| crystal | space group | system | theory | remark | result |
|---|---|---|---|---|---|
| HfZrO4 | Pc | W on Hf's site next to a vacancy of O, polar orthorhombic phase, Hf and Zr in alternate (001) planes, charge +1, spin 1/2, on the O site with 2 Hf and 2 Zr at a mean 2.19 Å, about C1 symmetry, nucleus: O with 1 W at 2.14 Å, 2 Zr at 2.16 to 2.23 Å, 1 Hf at 2.17 Å and 1 O at 2.45 Å, 2.14 Å from the atom with the most spin | r²SCAN on HSE06 geometries | in a test radical the isotropic part was over 25% off the all-electron value | ¹⁷O A_iso -1.79 MHz; ¹⁷O dipolar hyperfine coupling T (A∥ = a_iso + 2T) -3.02 MHz |
| alpha-Al2O3 | R-3c | F on O's site next to N on O's site, charge +1, spin 1/2, about C1 symmetry, nucleus: O with 4 Al at 1.87 to 1.97 Å, 2.65 Å from the atom with the most spin | PBEsol on HSE06 geometries | - | ¹⁷O A_iso -3.38 MHz; ¹⁷O dipolar hyperfine coupling T (A∥ = a_iso + 2T) -4.86 MHz; e²qQ/h for ¹⁷O 2.22 MHz; atomic spin population (Voronoi partitioning) 0.028 electrons |
| monoclinic HfO₂ | - | (Ti_{Hf} + Zr_{Hf}) complex, charge -1, spin 1/2, about C1 symmetry, nucleus: O with 2 Hf at 2.00 to 2.09 Å and 1 Ti at 2.05 Å, 2.05 Å from the atom with the most spin | HSE | - | ¹⁷O A_iso 4.38 MHz; ¹⁷O dipolar hyperfine coupling T (A∥ = a_iso + 2T) -2.15 MHz; e²qQ/h for ¹⁷O 0.94 MHz; EFG asymmetry parameter η 0.74; atomic spin population (Voronoi partitioning) 0.017 electrons; s contribution to the site's PAW-sphere spin magnetisation -0.001 electrons |
| zircon-type HfSiO₄ | - | point defect Ni_{Hf}, charge -2, spin 1, about C2v symmetry, nucleus: O with 1 Si at 1.61 Å, 1 Hf at 2.06 Å and 1 Ni at 2.13 Å, 2.13 Å from the atom with the most spin, mean of 2 alike | r²SCAN on HSE06 geometries | in a test radical the isotropic part was over 25% off the all-electron value | ¹⁷O A_iso -18.4 MHz; ¹⁷O dipolar hyperfine coupling T (A∥ = a_iso + 2T) -5.13 MHz |
| rock-salt MgO | - | (F_{O} + Sc_{Mg}) complex, charge 0, spin 1, about Cs symmetry, nucleus: O with 6 Mg at 2.10 to 2.13 Å, 4.56 Å from the atom with the most spin, mean of 2 alike | HSE | the ground state is unsure | ¹⁷O A_iso -12.9 MHz; ¹⁷O dipolar hyperfine coupling T (A∥ = a_iso + 2T) -0.62 MHz; e²qQ/h for ¹⁷O 0.34 MHz; EFG asymmetry parameter η 0.34; atomic spin population (Voronoi partitioning) 0.011 electrons; s contribution to the site's PAW-sphere spin magnetisation 0.003 electrons |
| monoclinic ZrO2 | P21/c | C on O's site next to N on O's site, charge +2, spin 1/2, on the O site with 3 Zr at a mean 2.09 Å and the O site with 3 Zr at a mean 2.09 Å, about C1 symmetry, nucleus: O with 3 Zr at 2.08 to 2.18 Å, 2.64 Å from the atom with the most spin | PBEsol on HSE06 geometries | - | ¹⁷O A_iso -0.40 MHz; ¹⁷O dipolar hyperfine coupling T (A∥ = a_iso + 2T) -2.41 MHz; e²qQ/h for ¹⁷O 0.59 MHz; atomic spin population (Voronoi partitioning) 0.019 electrons |
| cubic Y2O3 | Ia-3 | interstitial O next to interstitial O, charge -1, spin 1/2, about C1 symmetry, nucleus: O with 1 O at 1.46 Å and 3 Y at 2.21 to 2.39 Å, part of the defect, 5.63 Å from the atom with the most spin | r²SCAN on HSE06 geometries | this charge is never the stable one; in a test radical the isotropic part was over 25% off the all-electron value | ¹⁷O A_iso -0.14 MHz; ¹⁷O dipolar hyperfine coupling T (A∥ = a_iso + 2T) -0.31 MHz |
| rutile GeO₂ | P4₂/mnm | point defect W_{Ge}, charge +1, spin 1/2, about D2h symmetry, nucleus: O with 1 W at 1.92 Å and 2 Ge at 1.92 Å, 1.92 Å from the atom with the most spin, mean of 2 alike | r²SCAN on HSE06 geometries | in a test radical the isotropic part was over 25% off the all-electron value | ¹⁷O A_iso 1.68 MHz; ¹⁷O dipolar hyperfine coupling T (A∥ = a_iso + 2T) 1.14 MHz |
| wurtzite ZnO | P63mc | Ni on Zn's site, charge 0, spin 1, about Cs symmetry, nucleus: O with 1 Ni at 1.97 Å and 3 Zn at 1.97 to 1.98 Å, 1.97 Å from the atom with the most spin | r²SCAN on HSE06 geometries | in a test radical the isotropic part was over 25% off the all-electron value | ¹⁷O A_iso -21.4 MHz; ¹⁷O dipolar hyperfine coupling T (A∥ = a_iso + 2T) -5.99 MHz |
| low quartz (SiO₂) | - | (S_{O} + Naᵢ) complex, charge 0, spin 1/2, about C1 symmetry, nucleus: O with 2 Si at 1.59 to 1.69 Å, 1.69 Å from the atom with the most spin | r²SCAN on HSE06 geometries | in a test radical the isotropic part was over 25% off the all-electron value | ¹⁷O A_iso -160 MHz; ¹⁷O dipolar hyperfine coupling T (A∥ = a_iso + 2T) -11.9 MHz |
| rutile SnO2 | P42/mnm | Os on Sn's site, charge +1, spin 3/2, about D2h symmetry, nucleus: O with 1 Os at 1.98 Å and 2 Sn at 2.12 Å, 1.98 Å from the atom with the most spin, mean of 2 alike | DD-PBE0 on HSE06 geometries | - | ¹⁷O A_iso -1.23 MHz; ¹⁷O dipolar hyperfine coupling T (A∥ = a_iso + 2T) -3.81 MHz; e²qQ/h for ¹⁷O 6.38 MHz; atomic spin population (Voronoi partitioning) 0.108 electrons |
| beta-Ga₂O₃ | C2/m | (Fe_{Ga} + Zn_{Ga}) complex, charge +1, spin 3/2, on the Ga site with 4 O at a mean 1.84 Å and the Ga site with 6 O at a mean 2.00 Å, about C1 symmetry, nucleus: O with 1 Fe at 1.81 Å and 2 Ga at 1.93 to 2.07 Å, 1.81 Å from the atom with the most spin | PBEsol on HSE06 geometries | the ground state is unsure | ¹⁷O A_iso -4.66 MHz; ¹⁷O dipolar hyperfine coupling T (A∥ = a_iso + 2T) 6.10 MHz; e²qQ/h for ¹⁷O -4.82 MHz; atomic spin population (Voronoi partitioning) 0.160 electrons |